According to r²SCAN-L, rhombohedral RuAlO3 (space group #148) has a computed electronic band gap of 0.00 eV.